Simulation summary

P42/nmc-phase ZrO₂ whose cation sites are 6.25% Al and whose anion sites are 3.12% H, zero external stress, random alloy modelled by one Zr₃₀Al₂O₆₂H₂ SQS / HSE06 (remark: not checked against measurements; the tetragonal cell is distorted, and is tetragonal only on average) / shortest lattice parameter of the pseudocubic cell: 5.064 Å / b_pc (a_pc ≤ b_pc ≤ c_pc): 5.066 Å / longest pseudocubic lattice constant: 5.220 Å
tetragonal Hf₀.₅Zr₀.₅O₂:Ca,Ta (P42/nmc, 3.12% Ca and 6.25% Ta relative to all cations), zero external stress, random alloy modelled by one Zr₁₅Hf₁₄Ta₂CaO₆₄ SQS / PBEsol (remark: not checked against measurements; the tetragonal cell is distorted, and is tetragonal only on average) / shortest lattice parameter of the pseudocubic cell: 5.081 Å / b_pc (a_pc ≤ b_pc ≤ c_pc): 5.087 Å / longest pseudocubic lattice constant: 5.149 Å
antipolar orthorhombic (Pbca) ZrO2 with Zn on 3.12% of the cation sites and compensating vacancies on 1.56% of the O sites, clamped to the polar phase's (001) plane at +2% biaxial strain, in its own lowest orientation, one quasi-random Zr31ZnO63 cell / r2SCAN (remark: not checked against measurements) / shortest lattice parameter of the pseudocubic cell: 4.966 Å / b_pc (a_pc ≤ b_pc ≤ c_pc): 5.171 Å / longest pseudocubic lattice constant: 5.386 Å
antipolar o-HfO₂ (Pbca) with 12.5% Y cation substitution compensated by 3.12% vacancies on the O sublattice, epitaxially strained to the (111) plane of the polar phase at 0% biaxial strain, in its own lowest-energy orientation, single Hf₂₈Y₄O₆₂ SQS / PBEsol (remark: not checked against measurements) / shortest lattice parameter of the pseudocubic cell: 5.042 Å / b_pc (a_pc ≤ b_pc ≤ c_pc): 5.111 Å / longest pseudocubic lattice constant: 5.219 Å
polar orthorhombic (Pca21) ZrO₂ with Sr on 6.25% of the cation sites and compensating vacancies on 3.12% of the O sites, epitaxially strained to the (111) plane of the polar phase at -2% biaxial strain, in its own lowest-energy orientation, single Zr₃₀Sr₂O₆₂ SQS / r2SCAN+rVV10 (remark: not checked against measurements) / shortest lattice parameter of the pseudocubic cell: 5.042 Å / b_pc (a_pc ≤ b_pc ≤ c_pc): 5.113 Å / longest pseudocubic lattice constant: 5.253 Å
tetragonal (P42/nmc) Hf0.5Zr0.5O2 with Zn on 3.12% of the cation sites and compensating vacancies on 1.56% of the O sites, clamped to the polar phase's (111) plane at +2% biaxial strain, in its own lowest orientation, one quasi-random Zr16Hf15ZnO63 cell / r2SCAN (remark: not checked against measurements; the tetragonal cell is distorted, and is tetragonal only on average) / shortest lattice parameter of the pseudocubic cell: 5.099 Å / b_pc (a_pc ≤ b_pc ≤ c_pc): 5.112 Å / longest pseudocubic lattice constant: 5.238 Å
antipolar o-HfO₂ (Pbca) with 6.25% Mg cation substitution compensated by 3.12% vacancies on the O sublattice, epitaxially strained to the (001) plane of the polar phase at -2% biaxial strain, in its own lowest-energy orientation, single Hf₃₀Mg₂O₆₂ SQS / r2SCAN+rVV10 (remark: not checked against measurements) / shortest lattice parameter of the pseudocubic cell: 4.923 Å / b_pc (a_pc ≤ b_pc ≤ c_pc): 5.100 Å / longest pseudocubic lattice constant: 5.208 Å
monoclinic (P21/c) Hf0.5Zr0.5O2 with Y on 6.25% of the cation sites and Cl on 3.12% of the anion sites, stress-free, one quasi-random Hf15Zr15Y2O62Cl2 cell / PBEsol (remark: not checked against measurements) / shortest lattice parameter of the pseudocubic cell: 5.140 Å / b_pc (a_pc ≤ b_pc ≤ c_pc): 5.264 Å / longest pseudocubic lattice constant: 5.267 Å